r2SCAN+U run on BaW2O6 in C2/m, at 600 K finished: median free path of the heat carriers = 5.3 nm, median speed of heat-carrying phonons = 2.2 km s⁻¹, median relaxation time τ of the heat carriers = 2.8 ps